When alpha-ZrSi is calculated with r²SCAN, the elongation of the equilibrium shape is 1.13, the flatness of the equilibrium shape is 1.05, the share of the equilibrium shape on its main form of face is 35 %, the mean surface energy of the equilibrium shape is 1.77 J/m², the formation energy of a 5 nm particle is -0.726 eV per atom and the sphericity of the equilibrium shape is 0.92.

We ran HSEsol on LaBi10CuTa4O28 (No. 1) and found that its volume is 14 Å³ per atom.

When Au3Ti10N9 (No. 99) is calculated with r²SCAN, the density is 8.08 g/cm³, the energy above competing phases is 68 meV/atom, the cohesive energy is 6.14 eV/atom and the states at Fermi level is 0.41 per eV per atom.

When Rh3Sn2B (P6/mmm) is calculated with GGA-PBEsol, the shear modulus is 85 GPa and the Young's modulus is 218 GPa.

We ran r²SCAN+U on NiFe3O6 (No. 1) and found that its formation energy is -1.5 eV per atom.

When Ca3V2O8 (No. 98) is calculated with HSE, the computed least direct gap is 4.86 eV. Experiment gives Ca3V2O8 (R3c) an optical gap of 3.5 eV (fundamental absorption boundary, optical absorption).

When ZnV7O17 (No. 12) is calculated with r²SCAN+U, the formation energy is -2.3 eV per atom.

We ran r²SCAN+rVV10 on a CsTh2AsP2(0001) slab (No. 164) and found that its surface energy is 0.5 J/m².